DFT results

glassy silicon aluminum oxynitride (Al/(Si+Al) = 0.34, N/(N+O) = 0.43) | r²SCAN with HSE06's shift (remark: a learned potential made the glass) | calculated Tauc gap: 5.04 eV | refractive index at a wavelength of 633 nm: 1.763